Computed values

one-shot HSE06 on r²SCAN+rVV10 orbitals and geometries predicts that a free-standing (100) film of 8 cation layers cut from rock salt (Fm-3m) GaN (2×2 cell, with 2 H2O taken up on each face per 36 Å² cell) (remark: the same calculation in r2SCAN+rVV10 missed its lab check; it may have no barrier to the lower form; only metastable) has a surface energy (mean of both faces, relative to the crystal and free H2O at 0 K) of -1.3 J/m² and an energy change from the bare film (per H2O taken up, negative if favorable) of -2.633 eV.
r²SCAN+rVV10 gives a freestanding rutile-type SnO₂ (P42/mnm) nanosheet with (110) faces and a thickness of 4 cation layers (2×1 cell, with 2 × (O added as a peroxide) on each face per 43 Å² cell) (remark: not checked against measurements) a surface energy (mean of both faces, relative to the crystal and free O2 at 0 K) of 2.1 J/m², an energy relative to the bulk rutile (P42/mnm) phase and free O2 at 0 K of 690.5 meV per cation, an energy change from the bare film (per O added as a peroxide, taking up O2, negative if favorable) of 0.729 eV, a magnitude of the difference between its faces' vacuum levels of 0.00 eV and a change in ionisation energy from the bare film (from the bulk band edge, mean of both faces) of 0.22 eV.
LDA on r²SCAN+rVV10 geometries predicts that a (110) slab in vacuum with 4 cation layers cleaved from bulk α-PbO₂-type TiO₂ (space group Pbcn) (indexed on a 4.5 × 5.5 × 4.9 Å cell, with 3 H2O taken up on each face per 35 Å² cell) (remark: the same calculation in r2SCAN+rVV10 missed its lab check) has a surface energy (mean of both faces, relative to the crystal and free H2O at 0 K) of -0.7 J/m² and an energy change from the bare film (per H2O taken up, negative if favorable) of -1.398 eV.
LDA on r²SCAN+rVV10 geometries predicts that a free-standing (011) slab of antipolar orthorhombic (Pbca) HfO₂ with 8 cation layers (indexed on a 10.0 × 5.2 × 5.0 Å cell, with 6 H2O taken up on each face per 72 Å² cell) (remark: the same calculation in r2SCAN+rVV10 missed its lab check) has a surface energy (mean of both faces, relative to the crystal and free H2O at 0 K) of -0.5 J/m² and an energy change from the bare film (per H2O taken up, negative if favorable) of -1.924 eV.
r²SCAN+rVV10 predicts that a free-standing (010) slab of antipolar orthorhombic (Pbca) Hf₀.₅Zr₀.₅O₂ with 4 cation layers (indexed on a 10.0 × 5.2 × 5.1 Å cell, Hf and Zr in alternate planes, bare) (remark: not checked against measurements; it may have no barrier to the lower form; only metastable) has a surface energy (mean of both faces) of 2.0 J/m², an energy relative to the bulk monoclinic (P21/c) phase of 832.7 meV per cation, an energy above the lowest structure found for this film of 71 meV per cation and a magnitude of the difference between its faces' vacuum levels of 0.01 eV.
r²SCAN+rVV10 predicts that a freestanding (110)-oriented tetragonal ZrO₂ (P42/nmc) thin film with a thickness of 6 cation layers (indexed on a 3.6 × 3.6 × 5.2 Å cell, with 2 HF taken up on each face per 26 Å² cell) (remark: not checked against measurements; it may have no barrier to the lower form; only metastable) has a surface energy (mean of both faces, relative to the crystal and free HF at 0 K) of -1.0 J/m², an energy relative to the bulk monoclinic (P21/c) phase and free HF at 0 K of -215.0 meV per cation and an energy above the lowest structure found for this film of 4 meV per cation.
RPBE on rescaled PBEsol geometries gives the (5 1̄ 1) face of Pt [Fm3̄m] (unreconstructed, vicinal to (100)) (remark: not checked against measurements) a surface energy of 1.5 J/m².
LDA on rescaled PBEsol geometries predicts that the (210) surface of Rh [Fm-3m] (unreconstructed, vicinal to (110)) (remark: not checked against measurements) has a surface energy of 3.3 J/m².
LDA on rescaled PBEsol geometries gives a (430)-oriented surface of Ir [Fm3̄m] (unreconstructed, vicinal to (110)) (remark: not checked against measurements) a surface energy of 3.6 J/m².
PBEsol on r²SCAN+rVV10 geometries gives a freestanding rutile-type GeO₂ (P42/mnm) nanosheet with (110) faces and a thickness of 4 cation layers (2×1 cell, with 2 NH3 taken up on each face per 36 Å² cell) (remark: not checked against measurements) a surface energy (mean of both faces, relative to the crystal and free NH3 at 0 K) of -0.2 J/m², an energy relative to the bulk rutile (P42/mnm) phase and free NH3 at 0 K of -60.0 meV per cation and an energy change from the bare film (per NH3 taken up, negative if favorable) of -1.356 eV.